Simulation summary

formula & symmetry & functional & remark & result \\
\hline
CaAlSbO4 & P21/c & r2SCAN & - & net magnetic moment μ 0.00 μ_B/atom \\
NiPd₄Se & #65 & PBEsol & the magnetic order is undecided & max. atomic moment 0.82 μB; μ_0M_s 0.00 T; unsigned degree of spin polarisation at EF 0.00 %; min(E_non-FM) − EFM -1 meV per magnetic atom \\